Calculated properties

[LC-ωPBE-D3(BJ)/SMD//B3LYP-D4] the aqueous cleavage of the Si-N bond of Si(NH2)3-N(CH3)SiH3 (a cluster model of SiCN) by water, 3 further explicit waters, in pure water, associative path (remark: this method missed its lab check): Gibbs energy of the third intermediate relative to the separated reactants (adduct, 25 °C) = -0.7 kJ/mol, Gibbs energy of the fourth intermediate relative to the separated reactants (adduct, 25 °C) = 22.2 kJ/mol, Gibbs energy of the fifth transition state relative to the separated reactants (Si-N breaks, 25 °C) = 32.5 kJ/mol
[r2SCAN-D4/SMD//B3LYP-D4] aqueous cleavage of the Si-N bond of SiCl(OH)2-NHSiH3 (a cluster model of nitride with leftover Cl) by F⁻ with NH4⁺, associative route in 1 M pre-associated etchant with 3 extra explicit solvent waters (remark: this method missed its lab check): Gibbs energy of the third intermediate relative to the separated reactants (adduct, 25 °C) = 6.7 kJ/mol, Gibbs energy of the fourth transition state relative to the separated reactants (Si-N breaks, 25 °C) = 15.7 kJ/mol, Gibbs energy of the product complex relative to the separated reactants (25 °C) = -23.8 kJ/mol
[LC-ωPBE-D3(BJ)/SMD//B3LYP-D4] Si–N bond rupture upon H₃PO₄ attack on the silicon nitride model compound SiF₃-NHSiH₃ in aqueous media, with 6 extra explicit water molecules and 1 M etchant, via an associative route (remark: this method missed its lab check): Gibbs energy of the third intermediate relative to the separated reactants (adduct, 25 °C) = -35.4 kJ/mol, Gibbs energy of the fourth transition state relative to the separated reactants (H transfer, 25 °C) = -24.2 kJ/mol, Gibbs energy of the fourth intermediate relative to the separated reactants (adduct, 25 °C) = -34.9 kJ/mol, Gibbs energy of the fifth transition state relative to the separated reactants (Si-N breaks, 25 °C) = 10.3 kJ/mol, Gibbs energy of the product complex relative to the separated reactants (25 °C) = -45.8 kJ/mol
[ωB97M-V/SMD//B3LYP-D4] the aqueous cleavage of the Si-O bond of SiF3-OZr(OH)3 (a cluster model of a silicate of Zr) by HF, 3 further explicit waters, etchant at 1 mol/L, associative path (remark: this method missed its lab check; includes the metal's uptake of water; the metal may hold too few waters; forms with a further bridge, which can be much lower, were left out): Gibbs energy of the third intermediate relative to the separated reactants (adduct, 25 °C) = -57.7 kJ/mol, Gibbs energy of the fourth intermediate relative to the separated reactants (adduct, 25 °C) = -53.6 kJ/mol, Gibbs energy of the fifth transition state relative to the separated reactants (Si-O breaks, 25 °C) = -32.8 kJ/mol, Gibbs energy of the product complex relative to the separated reactants (25 °C) = -52.6 kJ/mol
[LC-ωPBE-D3(BJ)/SMD//B3LYP-D4] aqueous-phase oxidation of Al(OH)₂(H₂O)-PH₂ (a model cluster for AlP) with H₂O₂ at the Al-P bond, microsolvated by 3 additional H2O, c(etchant) = 1 mol/L, oxidation in multiple steps (remark: this method missed its lab check; includes the metal's uptake of water; the metal may hold too few waters): Gibbs energy of the third intermediate relative to the separated reactants (with the bond whole and a new group other than water on the metal, 25 °C) = -42.5 kJ/mol, Gibbs energy of the fourth transition state relative to the separated reactants (P-O forms, Al-P breaks, O-O breaks and H transfer, 25 °C) = 53.3 kJ/mol, Gibbs energy of the product complex relative to the separated reactants (25 °C) = -421.6 kJ/mol
[PBE0-D3(BJ)/SMD//B3LYP-D4] reaction SiF₃-OAl(OH)₂(H₂O) + OH⁻ (aqueous Si–O cleavage, Al silicate cluster model), with 3 extra explicit water molecules and 1 M etchant, via an associative route (remark: this method missed its lab check; includes the metal's uptake of water; the metal may hold too few waters; forms with a further bridge, which can be much lower, were left out): Gibbs energy of the third intermediate relative to the separated reactants (adduct, 25 °C) = -65.5 kJ/mol, Gibbs energy of the product complex relative to the separated reactants (25 °C) = -60.5 kJ/mol
[ωB97M-V/C-PCM//B3LYP-D4] silicon nitride wet-etch step in which aqueous HF with H₃PO₄ breaks the Si-N bond of the model cluster Si(NH₂)(OH)₂-NH₂, associative route in 1 M pre-associated etchant with 3 extra explicit solvent waters (remark: this method missed its lab check): Gibbs energy of the third intermediate relative to the separated reactants (adduct, 25 °C) = -73.2 kJ/mol, Gibbs energy of the fourth transition state relative to the separated reactants (Si-N breaks, 25 °C) = -35.7 kJ/mol, Gibbs energy of the product complex relative to the separated reactants (25 °C) = -105.5 kJ/mol
[r2SCAN-D4/SMD//B3LYP-D4] the aqueous cleavage of the Si-O bond of Si(OSiH3)2F-OSiH3 (a cluster model of SiO2) by water (helped by H3PO4), 3 further explicit waters, etchant at 1 mol/L, associative path (remark: this method missed its lab check): Gibbs energy of the third intermediate relative to the separated reactants (adduct, 25 °C) = 51.1 kJ/mol
[r2SCAN-D4/SMD//B3LYP-D4] acid attack by aqueous H₃O⁺ on the silicon nitride model cluster SiF₃-NHSiH₃ with hydrolysis of its Si–N bond, with 6 extra explicit water molecules and 1 M etchant, via an associative route (remark: this method missed its lab check): Gibbs energy of the third intermediate relative to the separated reactants (adduct, 25 °C) = -13.4 kJ/mol, Gibbs energy of the product complex relative to the separated reactants (25 °C) = -38.3 kJ/mol
[r2SCAN-D4/SMD//B3LYP-D4] the aqueous cleavage of the Si-O bond of SiF3-OAl(OH)3⁻ (a cluster model of a silicate of Al) by HF with H3O⁺, 3 further explicit waters, etchant at 1 mol/L, its parts already together, associative path (remark: this method missed its lab check; includes the metal's uptake of water; the metal may hold too few waters; forms with a further bridge, which can be much lower, were left out): Gibbs energy of the third intermediate relative to the separated reactants (adduct, 25 °C) = -44.9 kJ/mol, Gibbs energy of the fourth intermediate relative to the separated reactants (adduct, 25 °C) = -62.4 kJ/mol, Gibbs energy of the fifth transition state relative to the separated reactants (Si-O breaks, 25 °C) = -21.1 kJ/mol, Gibbs energy of the product complex relative to the separated reactants (25 °C) = -31.6 kJ/mol
[PBE0-D3(BJ)/SMD//B3LYP-D4] TaO(OH)₂-OTaO(OH)₂ + H2C2O4 Ta-O bond-cleavage step in water, on a cluster model of Ta₂O₅, 3 additional explicit H₂O, etchant at 1 mol L⁻¹, path starting with binding of the new group at the metal center (remark: this method missed its lab check; includes the metal's uptake of water; the metal may hold too few waters; forms with a further bridge, which can be much lower, were left out): Gibbs energy of the third intermediate relative to the separated reactants (with the bond whole and a new group other than water on the metal, 25 °C) = -101.1 kJ/mol, Gibbs energy of the fourth transition state relative to the separated reactants (Ta-O breaks, 25 °C) = -71.5 kJ/mol, Gibbs energy of the product complex relative to the separated reactants (25 °C) = -93.4 kJ/mol
[PBE0-D3(BJ)/SMD//B3LYP-D4] reaction SiF₃-OZr(OH)₃ + OH⁻ (aqueous Si–O cleavage, Zr silicate cluster model), with 3 extra explicit water molecules and 1 M etchant, via an associative route (remark: this method missed its lab check; includes the metal's uptake of water; the metal may hold too few waters; forms with a further bridge, which can be much lower, were left out): Gibbs energy of the third intermediate relative to the separated reactants (adduct, 25 °C) = -62.7 kJ/mol, Gibbs energy of the fourth transition state relative to the separated reactants (Si-O breaks, 25 °C) = -30.5 kJ/mol, Gibbs energy of the product complex relative to the separated reactants (25 °C) = -65.2 kJ/mol
[DLPNO-CCSD(T)/CBS//B3LYP-D4 plus ωB97M-V/SMD solvation] the aqueous cleavage of the Si-N bond of Si(NH2)(OH)2-NH2 (a cluster model of silicon nitride) by HF with HCl, 3 further explicit waters, etchant at 1 mol/L, its parts already together, associative path (remark: this method missed its lab check): Gibbs energy of the third intermediate relative to the separated reactants (adduct, 25 °C) = -126.4 kJ/mol, Gibbs energy of the fourth transition state relative to the separated reactants (Si-N breaks, 25 °C) = -83.6 kJ/mol, Gibbs energy of the product complex relative to the separated reactants (25 °C) = -164.4 kJ/mol
[PBE0-D3(BJ)/SMD//B3LYP-D4] the aqueous cleavage of the Si-N bond of SiF3-NHSiH3 (a cluster model of silicon nitride) by F⁻, 4 further explicit waters, etchant at 1 mol/L, associative path (remark: this method missed its lab check): Gibbs energy of the third intermediate relative to the separated reactants (adduct, 25 °C) = -46.4 kJ/mol, Gibbs energy of the fourth transition state relative to the separated reactants (Si-N breaks, 25 °C) = -26.5 kJ/mol, Gibbs energy of the product complex relative to the separated reactants (25 °C) = -46.2 kJ/mol
[LC-ωPBE-D3(BJ)/SMD//B3LYP-D4] B–O bond cleavage in B(OH)₂-OSi(OH)₃ (a borosilicate glass cluster model) by HF in aqueous solution, A-type (associative) path, +1 explicit H2O, 1 M etchant (remark: this method missed its lab check): Gibbs energy of the third intermediate relative to the separated reactants (adduct, 25 °C) = 40.7 kJ/mol, Gibbs energy of the product complex relative to the separated reactants (25 °C) = 16.7 kJ/mol
[PBE0-D3(BJ)/SMD//B3LYP-D4] Si–O bond cleavage in Si(OH)₃-OGa(OH)₂(H₂O) (gallium silicate cluster model) by HF with H₃O⁺ in aqueous solution, associative route in 1 M pre-associated etchant with 3 extra explicit solvent waters (remark: this method missed its lab check; includes the metal's uptake of water; the metal may hold too few waters; forms with a further bridge, which can be much lower, were left out): Gibbs energy of the third intermediate relative to the separated reactants (adduct, 25 °C) = -2.8 kJ/mol, Gibbs energy of the fourth transition state relative to the separated reactants (H transfer, 25 °C) = -1.0 kJ/mol, Gibbs energy of the fourth intermediate relative to the separated reactants (adduct, 25 °C) = -24.4 kJ/mol, Gibbs energy of the fifth transition state relative to the separated reactants (Si-O breaks, 25 °C) = 4.4 kJ/mol, Gibbs energy of the product complex relative to the separated reactants (25 °C) = -29.8 kJ/mol
[ωB97M-V/C-PCM//B3LYP-D4] aqueous cleavage of the Si-O bond of Si(NH2)3-OSiH3 (a cluster model of silicon oxynitride) by HO2⁻ (keeping its O-O bond), with 3 extra explicit water molecules and 1 M etchant, via an associative route (remark: this method missed its lab check): Gibbs energy of the third intermediate relative to the separated reactants (adduct, 25 °C) = 23.7 kJ/mol, Gibbs energy of the fourth transition state relative to the separated reactants (Si-O breaks, 25 °C) = 63.7 kJ/mol, Gibbs energy of the product complex relative to the separated reactants (25 °C) = 18.0 kJ/mol
[PBE0-D3(BJ)/SMD//B3LYP-D4] Si–N bond rupture upon HF attack on the silicon nitride model compound SiF₃-NHSi(NH₂)₃ in aqueous media, with 3 extra explicit water molecules and 1 M etchant, via an associative route (remark: this method missed its lab check): Gibbs energy of the third intermediate relative to the separated reactants (adduct, 25 °C) = -59.6 kJ/mol, Gibbs energy of the fourth transition state relative to the separated reactants (Si-N breaks, 25 °C) = -51.3 kJ/mol, Gibbs energy of the product complex relative to the separated reactants (25 °C) = -65.6 kJ/mol
[ωB97M-V/SMD//B3LYP-D4] the aqueous cleavage of the Si-N bond of Si(NHSiH3)3-NH2 (a cluster model of silicon nitride) by NH2O⁻, 3 further explicit waters, etchant at 1 mol/L, associative path (remark: this method missed its lab check): Gibbs energy of the third intermediate relative to the separated reactants (adduct, 25 °C) = 25.3 kJ/mol, Gibbs energy of the fourth transition state relative to the separated reactants (Si-N breaks, 25 °C) = 26.3 kJ/mol
[ωB97M-V/SMD//B3LYP-D4] Si–O bond cleavage in SiF₃-OSi(OH)₃ (a cluster model of SiO₂) by HF₂⁻ in aqueous solution, A-type (associative) path, +1 explicit H2O, 1 M etchant (remark: this method missed its lab check; with so few waters the separated reactants lie too high, so the etchant seems too reactive): Gibbs energy of the third intermediate relative to the separated reactants (adduct, 25 °C) = -47.7 kJ/mol, Gibbs energy of the fourth transition state relative to the separated reactants (Si-O breaks, 25 °C) = -32.0 kJ/mol, Gibbs energy of the product complex relative to the separated reactants (25 °C) = -52.2 kJ/mol
[PBE0-D3(BJ)/SMD//B3LYP-D4] Zr–O bond cleavage in Zr(OH)₃-OZr(OH)₃ (a cluster model of ZrO₂) by HF₂⁻ in aqueous solution, 1 further explicit water, [etchant] = 1 M, path with the metal binding the incoming group first (remark: this method missed its lab check; includes the metal's uptake of water; the metal may hold too few waters; with so few waters the separated reactants lie too high, so the etchant seems too reactive; forms with a further bridge, which can be much lower, were left out): Gibbs energy of the third intermediate relative to the separated reactants (with the bond whole and a new group other than water on the metal, 25 °C) = -94.4 kJ/mol, Gibbs energy of the product complex relative to the separated reactants (25 °C) = -57.9 kJ/mol